Calculated properties

## SnSb7 [R3m, No. 160]
LDA results
D(E) averaged from about 0.2 eV below to about 0.2 eV above EF: 0.338 states/eV per atom

## YFeSi2O7 [C2, No. 5]
PBE+U results
a-axis lattice constant: 6.658 Å
b-axis lattice constant: 8.582 Å
unit-cell parameter c: 4.692 Å
β angle of the conventional unit cell: 101.1 degrees

## Pb2SnTiS6 [Amm2, No. 38]
rSCAN results
remark: doubtful
directional harmonic mean hole mass ⟨1/mh*⟩⁻¹: 1.369 m_0

## PtCu3 [P4/mmm, No. 123], keeping the CoCu3 lattice
LDA results
D(E) averaged from about 0.2 eV below to about 0.2 eV above EF: 0.401 states/eV per atom
Fermi-surface average of vF: 7.363 10⁵ m/s